First-principles data

Task: estimate the scalar-relativistic r2SCAN result for the Sc–Sb pair (neutral atoms, isolated) (lowest electronic state found, the interaction energy over the bare nuclei's repulsion) (remark: not checked against measurements).
Answer: screening function at an interatomic distance of 2 Å 0.000111, screening function at an interatomic distance of 2.2 Å -0.000199 and screening function at an interatomic distance of 2.4 Å -0.000334

Q: What does scalar-relativistic r2SCAN give for the He–Ta pair (neutral atoms, isolated) (lowest electronic state found, the interaction energy over the bare nuclei's repulsion) (remark: not checked against measurements)?
A: The screening function at an interatomic distance of 0.35 Å is 0.111, the screening function at an interatomic distance of 0.4 Å is 0.0894, the screening function at an interatomic distance of 0.45 Å is 0.0726 and the screening function at an interatomic distance of 0.5 Å is 0.0591.

Task: estimate the scalar-relativistic r2SCAN result for the Ag–Os pair (neutral atoms, isolated) (lowest electronic state found, the interaction energy over the bare nuclei's repulsion) (remark: not checked against measurements; lacks spin-orbit coupling, which matters here).
Answer: screening function at an interatomic distance of 1.8 Å 0.000222, screening function at an interatomic distance of 2 Å 5.38e-05, screening function at an interatomic distance of 2.2 Å -2.98e-05 and screening function at an interatomic distance of 2.4 Å -6.62e-05

Q: What does scalar-relativistic r2SCAN give for an isolated pair of neutral Fe and Xe atoms (lowest electronic state found, the interaction energy over the bare nuclei's repulsion) (remark: not checked against measurements)?
A: The screening function at an interatomic distance of 0.3 Å is 0.129, the screening function at an interatomic distance of 0.35 Å is 0.102, the screening function at an interatomic distance of 0.4 Å is 0.0814, the screening function at an interatomic distance of 0.45 Å is 0.0656, the screening function at an interatomic distance of 0.5 Å is 0.0522 and the screening function at an interatomic distance of 0.6 Å is 0.0337.

Task: estimate the scalar-relativistic r2SCAN result for the Y–Ag pair (neutral atoms, isolated) (lowest electronic state found, the interaction energy over the bare nuclei's repulsion) (remark: not checked against measurements).
Answer: screening function at an interatomic distance of 0.3 Å 0.123, screening function at an interatomic distance of 0.35 Å 0.0983, screening function at an interatomic distance of 0.4 Å 0.0790, screening function at an interatomic distance of 0.45 Å 0.0626, screening function at an interatomic distance of 0.5 Å 0.0505 and screening function at an interatomic distance of 0.6 Å 0.0345

Q: What does scalar-relativistic r2SCAN give for the Ar–Ti pair (neutral atoms, isolated) (lowest electronic state found, the interaction energy over the bare nuclei's repulsion) (remark: not checked against measurements)?
A: The screening function at an interatomic distance of 0.2 Å is 0.270, the screening function at an interatomic distance of 0.25 Å is 0.216, the screening function at an interatomic distance of 0.3 Å is 0.171, the screening function at an interatomic distance of 0.35 Å is 0.137, the screening function at an interatomic distance of 0.4 Å is 0.111 and the screening function at an interatomic distance of 0.45 Å is 0.0909.

Task: estimate the scalar-relativistic r2SCAN result for a free pair of neutral niobium atoms (lowest electronic state found, the interaction energy over the bare nuclei's repulsion) (remark: not checked against measurements).
Answer: screening function at an interatomic distance of 1.3 Å 0.00199, screening function at an interatomic distance of 1.4 Å 0.00116, screening function at an interatomic distance of 1.5 Å 0.000592, screening function at an interatomic distance of 1.6 Å 0.000223, screening function at an interatomic distance of 1.8 Å -0.000166 and screening function at an interatomic distance of 2 Å -0.000284

Q: What does scalar-relativistic r2SCAN give for the Fe–Au pair (neutral atoms, isolated) (lowest electronic state found, the interaction energy over the bare nuclei's repulsion) (remark: not checked against measurements)?
A: The screening function at an interatomic distance of 0.35 Å is 0.0874, the screening function at an interatomic distance of 0.4 Å is 0.0677, the screening function at an interatomic distance of 0.45 Å is 0.0535, the screening function at an interatomic distance of 0.5 Å is 0.0429, the screening function at an interatomic distance of 0.6 Å is 0.0277 and the screening function at an interatomic distance of 0.7 Å is 0.0177.

Task: estimate the scalar-relativistic r2SCAN result for the Ge–Rb pair (neutral atoms, isolated) (lowest electronic state found, the interaction energy over the bare nuclei's repulsion) (remark: not checked against measurements).
Answer: screening function at an interatomic distance of 0.3 Å 0.135, screening function at an interatomic distance of 0.35 Å 0.106, screening function at an interatomic distance of 0.4 Å 0.0845, screening function at an interatomic distance of 0.45 Å 0.0678, screening function at an interatomic distance of 0.5 Å 0.0552 and screening function at an interatomic distance of 0.6 Å 0.0377

Q: What does scalar-relativistic r2SCAN give for the Hf–Bi pair (neutral atoms, isolated) (lowest electronic state found, the interaction energy over the bare nuclei's repulsion) (remark: not checked against measurements; lacks spin-orbit coupling, which matters here)?
A: The screening function at an interatomic distance of 2 Å is 8.34e-05, the screening function at an interatomic distance of 2.2 Å is -9.91e-06 and the screening function at an interatomic distance of 2.4 Å is -5.39e-05.

Task: estimate the scalar-relativistic r2SCAN result for the Li–Y pair (neutral atoms, isolated) (lowest electronic state found, the interaction energy over the bare nuclei's repulsion) (remark: not checked against measurements).
Answer: screening function at an interatomic distance of 0.1 Å 0.482, screening function at an interatomic distance of 0.125 Å 0.417, screening function at an interatomic distance of 0.15 Å 0.362, screening function at an interatomic distance of 0.2 Å 0.279, screening function at an interatomic distance of 0.25 Å 0.225 and screening function at an interatomic distance of 0.3 Å 0.187

Q: What does scalar-relativistic r2SCAN give for an isolated pair of neutral N and La atoms (lowest electronic state found, the interaction energy over the bare nuclei's repulsion) (remark: not checked against measurements; r2SCAN's free La atom has a configuration that isn't the lowest in CCSD(T))?
A: The screening function at an interatomic distance of 0.8 Å is 0.0230, the screening function at an interatomic distance of 0.9 Å is 0.0157, the screening function at an interatomic distance of 1 Å is 0.0100, the screening function at an interatomic distance of 1.1 Å is 0.00593, the screening function at an interatomic distance of 1.2 Å is 0.00307 and the screening function at an interatomic distance of 1.3 Å is 0.00114.